Calculated properties

compound  space group  system  theory  remark  result
ZrNbCN  P4/mmm  -  r²SCAN  -  bulk modulus 282 GPa
trigonal Ga$_2$InAsSb$_2$  No. 156  -3.6% biaxial strain in the (0001) plane  HSE  -  electronic DOS in a window of about ±0.2 eV centered on the Fermi energy 0.039 states/eV per atom
hexagonal ordered Ba$_{0.875}$Sr$_{0.125}$O  No. 187  -  GGA-PBEsol  -  E$_f$ -2.64 eV/atom
rhombohedral SnSrS$_2$  No. 166  on the lattice of SrPbS2  HSE  -  mean distance to the closest neighbouring atom 2.999 angstrom; average of the 6 shortest interatomic distances from the Sn site 2.992 angstrom
Li2LaAlO4  I-42m  +0.8% biaxial strain in the (110) plane  DFT-LDA  -  energy relative to the unstrained structure 0.710 meV atom⁻¹; direction-averaged in-plane stress σ$_{ip}$ (positive for tension) 1.498 GPa
orthorhombic ordered YSc$_{0.5}$In$_{0.5}$N$_2$  No. 65  -  GGA-PBEsol  -  lowest optical-branch frequency at the BZ center (negative for an imaginary mode) 86.53 cm^-1
B-V2O5  C2/c  -  r²SCAN  -  shortest O nearest-neighbour distance 1.627 angstrom; longest O–neighbour distance in the first coordination sphere 1.784 angstrom
orthorhombic Sn$_3$FeTi$_2$  No. 65  -  PBEsol+DMFT  not the ground state  max. long-lived d moment (PM state) 1.159 μ_B; largest instantaneous d-shell magnetic moment 2.050 μ_B; quasiparticle mass enhancement 1/Z 2.013
211 MAX phase AlV$_2$C  -  -3% uniaxial strain along [11-20], other dimensions held  HSE  -  lowest optical-branch frequency at the BZ center (negative for an imaginary mode) 117.9 cm^-1
orthorhombic Ag$_2$O$_3$  No. 43  +3% uniaxial strain along [001]  DD-RSH-CAM+SOC  -  calculated direct band gap 2.567 eV
cubic ordered V$_3$Ge$_{0.5}$Si$_{0.5}$  No. 200  -  rVV10  -  electronic DOS in a window of about ±0.2 eV centered on the Fermi energy 1.436 states/eV per atom
orthorhombic Mo$_3$CrW$_2$  No. 38  -  GGA-PBEsol  -  bulk modulus 291 GPa